{"formula": "sudburyite (palladium monoantimonide)", "case": "(11-20) surface plane, film thickness 8.1 Å", "xc": "AM05", "E_vac − EF [eV]": 4.65}
{"formula": "Ga3Ni2", "sg": "P-3m1", "case": "(0001) surface plane, film thickness 14.8 Å", "xc": "DFT-PBE", "E_vac − EF [eV]": 4.45}
{"formula": "ordered W0.5Mo0.5Si2", "sg": "Cmmm", "case": "(100) surface plane, film thickness 4.5 Å", "xc": "DFT-PBEsol", "E_vac − EF [eV]": 4.36}
{"formula": "AuPt", "sg": "R-3m", "case": "(10-10) surface plane, film thickness 4.1 Å", "xc": "DFT-PBE", "E_vac − EF [eV]": 5.52}
{"formula": "CoNiSi2", "sg": "Pmn21", "case": "(100) surface, 7.9 Å film", "xc": "DFT-PBE", "E_vac − EF [eV]": 4.62}
{"formula": "Al3Cu4", "sg": "C2/m", "case": "(100) surface plane, film thickness 8.4 Å", "xc": "DFT-PBEsol", "E_vac − EF [eV]": 4.49}
{"formula": "ordered TaSnSe1.5S2.5", "case": "free-standing 2D crystal", "xc": "DFT-PBEsol", "E_vac − EF [eV]": 5.34}
{"formula": "IrBa2O4", "case": "(001) thin film, ~13 Å thick, indexed on the ordered crystal's axes, outermost Ba replaced by Sr", "xc": "DFT-PBEsol", "E_vac − EF [eV]": 2.83}
{"formula": "IrTiSi2", "sg": "Pmn2_1", "case": "(100) surface plane, film thickness 3.9 Å", "xc": "DFT (r2SCAN)", "E_vac − EF [eV]": 4.76}
{"formula": "GaAl3As4", "sg": "P-3m1", "case": "(11-20) surface, 9.3 Å film", "xc": "DFT (r2SCAN)", "E_vac − EF [eV]": 5.40}
{"formula": "B20 nickel monosilicide", "case": "(001) surface plane, film thickness 6.8 Å", "xc": "DFT-PBE", "E_vac − EF [eV]": 4.61, "observed": "NiSi (Pnma): work function = 4.84 eV (approximate value)"}
{"formula": "monoclinic dicopper tin trisulfide", "case": "(010) surface plane, film thickness 5.7 Å", "xc": "DFT-PBEsol", "remark": "doubtful", "E_vac − EF [eV]": 4.92}
{"formula": "Ni2CoSi6", "sg": "I4/mmm", "case": "(100) surface plane, film thickness 7.6 Å", "xc": "DFT-PBE", "E_vac − EF [eV]": 4.88}
{"formula": "VFe", "case": "(110) film, about 10 Å thick, with Al for the outermost V", "xc": "DFT (LDA)", "remark": "doubtful", "E_vac − EF [eV]": 4.82}
{"formula": "MnYSi", "sg": "P4/nmm", "case": "(100) surface plane, film thickness 9.7 Å", "xc": "DFT-PBEsol", "E_vac − EF [eV]": 3.56}
{"formula": "MnP-type WP", "sg": "Pnma", "case": "(001) surface, 12.5 Å film", "xc": "DFT-PBE", "E_vac − EF [eV]": 4.94}